Computed values

compound	space group	case	lab value	method	formation energy [eV per atom]
Mg2As2O7	P2_1/c	-	-	r2SCAN meta-GGA	-2.05
Co5Nb4Sb5	I-4	-	-	r2SCAN+rVV10	-0.37
portlandite (CaO2H2)	-	-	formation enthalpy -235.8 kcal/mol (portlandite, 298 K)	r2SCAN meta-GGA	-2.02
Al32Co15Zr12	R-3m	-	-	r2SCAN meta-GGA	-0.56
CoAl5	I4/mcm	-	-	r2SCAN meta-GGA	-0.23
Na2LiCuAl4Si2	I4/mmm	-	-	r2SCAN meta-GGA	-0.13
TeO3	Fd-3m	-	TeO3 (R-3c): formation enthalpy -348 kJ/mol, or -0.902 eV/atom (298 K)	r2SCAN meta-GGA	-0.94
Sn13HgSe26	R-3	-	-	r2SCAN+rVV10	-0.43
Pt5Ni2O12	P2/m	-	-	r2SCAN+U	-0.75
BaIr2Al9	P6/mmm	no spin	-	r2SCAN meta-GGA	-0.62
LiB18N18	C2/m	-	-	r2SCAN+D4	-1.32
monoclinic Gd2O3	-	-	formation enthalpy -1819.6 kJ/mol (monoclinic, 298 K)	r2SCAN+rVV10	-3.78